Calculated properties

crystal	symmetry	case	experimental value	method	remark	result
HfSeTe	F-43m	(110) surface, 11.0 Å film	-	DFT-PBEsol	-	specific surface energy 0.4 J/m^2
Sc6Sb5Te (010)	C2/m, No. 12	12.3 Å thick	-	DFT-r2SCAN	-	average nearest-neighbour interatomic distance 2.881 Å; slab thickness between the outermost nuclei 10.77 Å; minimum distance between any two atoms 2.799 Å
Pd5Ag2	C2/c, No. 15	-	-	HSEsol	-	D(E) averaged from about 0.4 eV below to about 0.4 eV above E_F 0.818 states/eV per atom
RuPdGeSi	Pmn2_1, No. 31	-	-	DFT-r2SCAN	-	computed band gap E_g 0.0 eV
CsLaTe2	P6_3/mmc, No. 194	neutral Te-site vacancy, supercell size: 32 atoms	-	DFT-r2SCAN	-	average outward breathing displacement of the defect's nearest neighbours 0.088 Å; largest host-atom relaxation distance 0.089 Å
NiSiP2	P-4m2, No. 115	neutral P-site vacancy, 32-site supercell, all Δμ = 0 relative to the elemental phases	-	DFT-PBEsol	-	formation energy 2.7 eV
MnFe2CoNi2	P4/mmm	(110) surface, 3.4 Å film	-	DFT-r2SCAN	-	net magnetization 2.2 μB/atom
MgTi3O6	-	(11-20)-oriented film, ≈8-Å-thick layer with the outermost O substituted by Se, indices in the ordered crystal's lattice basis	-	DFT-PBEsol	-	VBM depth below vacuum 5.1 eV
Mg2GeO4	I4_1/amd, No. 141	Ti substitutional on Ge, substitution level 1/4	Mg2GeO4 (spinel, Fd-3m): optical gap = 5.1 eV (film, spectroscopic ellipsometry)	DFT-HSE06	-	computed largest spacing between adjacent energy levels near the Fermi level 5.582 eV; computed HOMO-LUMO energy gap ΔE_HL 5.582 eV
Pd13Sn2 (100)	P-1, No. 2	9.0 Å thick	-	DFT-PBEsol	-	D(E) averaged from about 0.2 eV below to about 0.2 eV above E_F 1.095 states/eV per atom
D03 Ta3W	Fm-3m	(110) surface, 4.6 Å film	-	optB88-vdW	doubtful: it includes the strain energy of another functional's geometry	specific surface energy 2.7 J/m^2
Zr5C4N (010)	Immm, No. 71	9.3 Å thick	-	BEEF-vdW	-	D(E) averaged from about 0.2 eV below to about 0.2 eV above E_F 0.236 states/eV per atom
MnAu6CdAg	Cm, No. 8	-	-	DFT-r2SCAN	doubtful: it includes the strain energy of another functional's geometry	mixing energy relative to MnAu6Ag2 and MnAu6Cd2 in the C2/m structure -9.301 meV per atom
Mn3Fe3Co	R3m	(11-20) surface, 4.9 Å film	-	DFT-r2SCAN	not the ground state	D(E) averaged from about 0.2 eV below to about 0.2 eV above E_F 0.687 states/eV per atom; spin polarization near E_F -47.93 %; largest atomic spin magnetic moment 4.199 Bohr magnetons
Ra2SrPtO6	Fm-3m	(110) surface, 12.1 Å film	-	DFT-PBEsol	-	D(E) averaged from about 0.2 eV below to about 0.2 eV above E_F 0.995 states/eV per atom
Pt2Cu	P63/mmc	(0001) surface, 13.2 Å film	-	r²SCAN+D3(BJ)-ATM	-	electron work function 5.7 eV
In2F3	C2/m	-	-	DFT-r2SCAN	-	average volume per atom 18 Å³ per atom
SrPdZnGa2	I-4m2, No. 119	neutral Zn antisite on the Pd site, 25-site supercell, all Δμ = 0 relative to the elemental phases	-	MACE-MPA-0 (machine-learned potential)	-	formation energy 0.8 eV
Pt2NiAg	R-3m	(11-20) surface, 8.2 Å film	-	HISS	doubtful: it includes the strain energy of another functional's geometry	specific surface energy 1.7 J/m^2
Mg4Ta3TiN8	R-3m	neutral Ta vacancy, 32-atom cell, from the pure elements	-	DFT-r2SCAN	-	formation energy 4.3 eV
Sc5IrPt4 (101)	P4/mmm, No. 123	12.8 Å thick	-	BEEF-vdW	doubtful	D(E) averaged from about 0.2 eV below to about 0.2 eV above E_F 0.557 states/eV per atom
Cu3Si	C2/m	Bi substituting for Si, 1 in 8	-	vdW-DF3-opt2	-	D(E) averaged from about 0.4 eV below to about 0.4 eV above E_F 0.306 states/eV per atom
α-V2O5	Pmmn, No. 59	-	formation enthalpy = -1558 kJ/mol, or -2.3064 eV/atom (298 K)	GAM	doubtful: it includes the strain energy of another functional's geometry	formation enthalpy -1.9 eV atom⁻¹
La3PdAl3Si2	P31m, No. 157	neutral N interstitial, supercell size: 27 atoms	-	DFT-r2SCAN	-	largest host-atom relaxation distance 0.428 Å